Calculated properties

gas-phase ion-pair formation e⁻ + Si(O)MeF → SiMeF⁺ + O⁻ + e⁻
functional: CCSD(T)//ωB97X-D3(BJ)
remark: not checked against measurements
thermochemical threshold at 0 K: 13.66 eV

gas-phase dissociative electron attachment e⁻ + GeMeF2 → GeF2⁻ + CH3
functional: CCSD(T)//ωB97X-D3(BJ)
remark: not checked against measurements
thermochemical threshold at 0 K: 0.27 eV

gas-phase DEA reaction SnF(OH)2 + e⁻ → Sn(OH)2⁻ + F
functional: ωB97M-V//ωB97X-D3(BJ)
remark: not checked against measurements
thermochemical threshold at 0 K: 2.36 eV

gas-phase dissociative electron attachment e⁻ + AlH2(NEtMe) → AlH2⁻ + NEtMe
functional: CCSD(T)//ωB97X-D3(BJ)
remark: not checked against measurements
thermochemical threshold at 0 K: 2.99 eV

gas-phase dissociative electron attachment e⁻ + tBuCOOH → CH3C(CH2)(CH3)C(O)OH + H⁻, parent molecule: pivalic acid
functional: PBE0-D3(BJ)//ωB97X-D3(BJ)
remark: not checked against measurements
thermochemical threshold at 0 K: 3.60 eV

gas-phase DI channel e⁻ + WCl4 → 2e⁻ + WCl3⁺ + Cl
functional: r²SCAN-D4//ωB97X-D3(BJ)
remark: not checked against measurements; a ground state's spin is unsure
thermochemical threshold at 0 K: 12.09 eV

PF3⁻ formation from gaseous Ni(PF3)4 by electron-induced ion-pair dissociation, leaving Ni(PF3)3⁺
functional: ωB97M-V//ωB97X-D3(BJ)
remark: not checked against measurements; the double hybrid and the other functionals disagree
thermochemical threshold at 0 K: 9.58 eV

gas-phase dissociative ionization e⁻ + La(OMe) → La⁺ + OCH3 + 2 e⁻
functional: r²SCAN-D4//ωB97X-D3(BJ)
remark: not checked against measurements; an atom's spin-orbit lowering may be too small
thermochemical threshold at 0 K: 10.19 eV

electron-impact cracking of Ni(OH)2 gas to Ni(OH)⁺ + OH + 2e⁻
functional: PBE0-D3(BJ)//ωB97X-D3(BJ)
remark: not checked against measurements
thermochemical threshold at 0 K: 12.34 eV

the gas-phase dissociative ionization e⁻ + GeHMe2Cl → GeHMe2 + Cl⁺ + 2 e⁻
functional: CCSD(T)//ωB97X-D3(BJ)
remark: not checked against measurements
thermochemical threshold at 0 K: 17.28 eV

gas-phase dissociative ionization e⁻ + SiCl(NMe2)2 → SiCl(NMe2) + NMe2⁺ + 2 e⁻
functional: B2GP-PLYP-D3(BJ)//ωB97X-D3(BJ)
remark: not checked against measurements; a ground state's spin is unsure; the ion is taken intact, though it has a lower isomer
thermochemical threshold at 0 K: 10.77 eV

BeF + F⁺ + 2e⁻ channel in the electron ionization of gas-phase BeF2
functional: PBE0-D3(BJ)//ωB97X-D3(BJ)
remark: not checked against measurements
thermochemical threshold at 0 K: 24.34 eV

electron-impact cracking of MoBr(CO)3 gas to MoBr(CO)2⁺ + CO + 2e⁻
functional: r²SCAN-D4//ωB97X-D3(BJ)
remark: not checked against measurements; a ground state's spin is unsure
thermochemical threshold at 0 K: 9.99 eV

gas-phase dissociative ionization e⁻ + tBuCOOH → CH3C(CH2)(CH3)C(O)OH⁺ (rearranged) + H + 2 e⁻, parent molecule: pivalic acid
functional: PBE0-D3(BJ)//ωB97X-D3(BJ)
thermochemical threshold at 0 K: 10.82 eV

gas-phase dissociative ionization e⁻ + Ru(CO)2(PMe3) → Ru(CO)2 + PMe3⁺ + 2 e⁻
functional: ωB97M-V//ωB97X-D3(BJ)
remark: not checked against measurements
thermochemical threshold at 0 K: 9.62 eV

gas-phase ion-pair formation e⁻ + RuMe(CO) → Ru(CO)⁺ + CH3⁻ + e⁻
functional: ωB97M-V//ωB97X-D3(BJ)
remark: not checked against measurements
thermochemical threshold at 0 K: 9.63 eV

gas-phase dissociative electron attachment e⁻ + n-C3F7OCH3 → CH3OCFCF2CF3⁻ + F, parent molecule: heptafluoropropyl methyl ether
functional: B2GP-PLYP-D3(BJ)//ωB97X-D3(BJ)
remark: not checked against measurements
thermochemical threshold at 0 K: 3.53 eV

gas-phase ion-pair formation e⁻ + GeEtCl2 → GeCl2⁻ + C2H5⁺ + e⁻
functional: PBE0-D3(BJ)//ωB97X-D3(BJ)
remark: not checked against measurements
thermochemical threshold at 0 K: 7.88 eV

the gas-phase dissociative electron attachment e⁻ + GeH2I2 → GeHI2⁻ + H
functional: PBE0-D3(BJ)//ωB97X-D3(BJ)
remark: not checked against measurements
thermochemical threshold at 0 K: -0.06 eV

gas-phase DEA reaction CoF(NH2) + e⁻ → Co(NH2)⁻ + F
functional: CCSD(T)//ωB97X-D3(BJ)
remark: not checked against measurements
thermochemical threshold at 0 K: 4.51 eV

electron-impact cracking of Ru(CO)3(PH3) gas to Ru(CO)3⁺ + PH3 + 2e⁻
functional: ωB97M-V//ωB97X-D3(BJ)
remark: not checked against measurements; far from the other functionals
thermochemical threshold at 0 K: 8.64 eV

gas-phase dissociative ionization e⁻ + GeCl(NMe2)2 → Ge(NMe2)2 + Cl⁺ + 2 e⁻
functional: r²SCAN-D4//ωB97X-D3(BJ)
remark: not checked against measurements
thermochemical threshold at 0 K: 15.45 eV

gas-phase dissociative ionization e⁻ + CuCp(CO) → CuCp⁺ + CO + 2 e⁻
functional: r²SCAN-D4//ωB97X-D3(BJ)
remark: not checked against measurements
thermochemical threshold at 0 K: 9.96 eV

gas-phase ion-pair formation e⁻ + Zr(NH2)2(NMe2)2 → Zr(NH2)(NMe2)2⁺ + NH2⁻ + e⁻
functional: ωB97M-V//ωB97X-D3(BJ)
remark: not checked against measurements
thermochemical threshold at 0 K: 8.95 eV

the gas-phase dissociative electron attachment e⁻ + W(CO)5(OH2) → W(CO)4(OH2)⁻ + CO
functional: r²SCAN-D4//ωB97X-D3(BJ)
remark: not checked against measurements
thermochemical threshold at 0 K: 0.35 eV

gas-phase dissociative electron attachment e⁻ + OMCTS → C8H23O4Si4⁻ (SMILES [CH2][Si]1(C)O[Si](C)(C)O[Si](C)(C)O[Si](C)(C)O1) + H, parent molecule: octamethylcyclotetrasiloxane
functional: ωB97M-V//ωB97X-D3(BJ)
remark: not checked against measurements
thermochemical threshold at 0 K: 2.90 eV

GaH3⁻ formation from gaseous GaH3(PH3) by electron-induced dipolar dissociation with loss of PH3⁺
functional: CCSD(T)//ωB97X-D3(BJ)
remark: not checked against measurements
thermochemical threshold at 0 K: 9.98 eV

gas-phase dissociative electron attachment e⁻ + Si(nPr)Cl → SiCl + nPr⁻
functional: r²SCAN-D4//ωB97X-D3(BJ)
remark: not checked against measurements
thermochemical threshold at 0 K: 2.91 eV

gas-phase DEA reaction SO2Br + e⁻ → SOBr⁻ + O
functional: r²SCAN-D4//ωB97X-D3(BJ)
remark: not checked against measurements; a ground state's spin is unsure
thermochemical threshold at 0 K: 1.96 eV

gas-phase dissociative electron attachment e⁻ + ZnEt(NHtBu) → ZnEt + NHtBu⁻
functional: B2GP-PLYP-D3(BJ)//ωB97X-D3(BJ)
remark: not checked against measurements
thermochemical threshold at 0 K: 2.60 eV

reaction Al(NH2)(g) + e⁻ → Al⁻(g) + NH2(g)
functional: r²SCAN-D4//ωB97X-D3(BJ)
remark: not checked against measurements
thermochemical threshold at 0 K: 3.58 eV

dissociative electron capture by CF3CH=CHF in the gas phase to give CF3CCHF⁻ and atomic hydrogen, parent molecule: (E)-1,3,3,3-tetrafluoropropene
functional: PBE0-D3(BJ)//ωB97X-D3(BJ)
remark: not checked against measurements
thermochemical threshold at 0 K: 2.33 eV